We ran RPBE on diffusion of the interstitial N along the Σ3 (111)[1-10] symmetric tilt grain boundary in CsCl-type NiAl (remark: not checked against measurements) and found that its defect segregation energy, E_seg, from the NiAl bulk to the boundary (negative for attraction) is -1.08 eV. We ran PBEsol on diffusion of the Ni vacancy along the coincidence interface of NiAl(110) with bcc Ta(110) (matched at 2:3 surface cells, rotated by 0°, Ta strained by 0.1% and 0.1%) (remark: the same calculation in r2SCAN missed its lab check; an idealized interface) and found that its defect segregation energy, E_seg, from the NiAl bulk to the boundary (negative for attraction) is 0.02 eV. We ran PBEsol on diffusion of the Ni self-interstitial along the metastable form of the coincidence interface of NiAl(110) with N-terminated wurtzite AlN(000-1) (lattices matched 8:11 by surface cells, in-plane rotation 12.4°, AlN lattice strained to fit by 3.7% and -2.7%) (remark: the same calculation in r2SCAN missed its lab check; an idealized interface; the defect's lowest form includes an antisite, and might come apart; the clean interface may be only metastable) and found that its defect segregation energy, E_seg, from the NiAl bulk to the boundary (negative for attraction) is -3.80 eV.